alpha-LiAlO2 (space group R-3m), (11-20) surface, 7.0 Å film by PBE0@PBE → calculated direct band gap 5.661 eV
(1 1 0)-oriented ordered Hf0.5Zr0.5N surface (space group P4/mmm), 4.5 Å thick film by PBE → E_vac − E_F 2.60 eV
CoNiSi4 (space group R-3m), In substituting for Si (10-fold site), 1 in 16 by LDA → near-Fermi-level density of states (DOS, window half-width ≈ 0.4 eV) 0.226 states/eV per atom
(1 1 0)-oriented MnSb4 surface (space group C2/m), 7.9 Å thick film by PBE → calculated band gap E_g 0.00 eV
MgZnO2 (space group Pmn21), neutral Zn vacancy, under +2% of biaxial strain in the (001) plane ({0001} on the underlying hexagonal axes), 32-atom cell by PBE → net spin magnetisation per cell 2 Bohr magnetons, highest spin magnetic moment among all atomic sites 0.365 Bohr magnetons
(1 1 0)-oriented HP3-SiS2 surface, 7.8 Å thick film by PBE → ionization energy 6.71 eV
NbW2MoSe8 (space group P3m1) by optB88-vdW → near-Fermi-level density of states (DOS, window half-width ≈ 0.4 eV) 0.217 states/eV per atom
PbSe (space group Cmcm), free-standing 2D crystal, thickness 1 layer by PET-OMAD-S (machine-learned potential) (remark: doubtful: it includes the strain energy of another functional's geometry) → formation energy -0.42 eV atom⁻¹
(0 0 1)-oriented PtPd2 surface (space group I4/mmm), 5.9 Å thick film by PBEsol → E_vac − E_F 5.19 eV
Co (space group Fm-3m) by r2SCAN → net spin moment 1.86 μB/atom; vs measured: saturation moment per atom 1.7 μB (fcc, approximate value)
(11-20)-oriented Ca2SbBr surface (space group P-6m2), 7.9 Å thick film by SCAN (remark: doubtful: it includes the strain energy of another functional's geometry) → surface energy σ 0.34 J m⁻²
Ga2NP (space group P3m1), sulfur on the phosphorus site (S_{P}), biaxial ε_∥ = -4.5% on (0001), 11.1% S by PBEsol → near-Fermi-level density of states (DOS, window half-width ≈ 0.4 eV) 0.098 states/eV per atom
In4NSb3 (space group P-4m2), cadmium on the indium site (Cd_{In}) (next to 2 N), doped with 6.25% cadmium by revPBE → near-Fermi-level density of states (DOS, window half-width ≈ 0.4 eV) 0.245 states/eV per atom
(1 1 0)-oriented zinc-blende HgSe surface, 4.4 Å thick film by PBE → electron affinity χ 4.30 eV
ZnAl2Se4 (space group I-4) by PBE → cell parameter a 5.627 angstrom, unit cell dimension c 10.98 angstrom, mass density 4.157 g cm⁻³, ⟨d_NN⟩ 2.434 angstrom, mean interatomic distance between aluminum and its 4 nearest neighbouring atoms 2.425 angstrom; vs measured: a = 5.5 Å (chalcopyrite type), density 4.37 g/cm³ (chalcopyrite type)
Na3HF2 (space group C2/m), (100) surface, 15.1 Å film by HSE06@PBE → electron affinity χ 0.83 eV
ordered In0.25Ga0.75Se (space group Cm) by HSE06@PBE → calculated band gap E_g 1.41 eV
(1 0 0)-oriented KLaTi2O6 surface (space group I-42m), 8.2 Å thick film by PBEsol → ⟨d_NN⟩ 1.994 angstrom, geometric slab thickness excluding atomic radii 7.517 angstrom, minimum atomic pair distance r_min 1.765 angstrom
PdAs2 (space group Pa-3), (001) surface, 6.0 Å film by r2SCAN → ionization energy 5.05 eV
HfVO4 (space group Pc) by WC → cell volume per atom 10.4 Å³ per atom
Ag3Zn3CdSn (space group Pmm2), antimony on the tin site (Sb_{Sn}), on 1 of 4 sublattice sites by PBEsol → near-Fermi-level density of states (DOS, window half-width ≈ 0.4 eV) 0.306 states/eV per atom
B3P2As (space group Imm2), tellurium on the arsenic site (Te_{As}), on 1 of 5 sublattice sites by r2SCAN → cell parameter a 3.276 angstrom, unit cell dimension b 9.887 angstrom, unit cell dimension c 4.642 angstrom, mean dopant–neighbour distance over the 4 closest atoms 2.219 angstrom, per-atom volume change ΔV/V_0 1.985 %
chalcopyrite CdSiAs2 by SevenNet-0 (machine-learned potential) → cell volume per atom 25.0 Å³ per atom
ZrTiO4 (space group I-4m2), Hf substituting for Zr, 1 in 5 by PBE → cell parameter a 3.918 angstrom, unit cell dimension c 10.24 angstrom, mean dopant–neighbour distance over the 6 closest atoms 2.073 angstrom, per-atom volume change ΔV/V_0 -0.303 %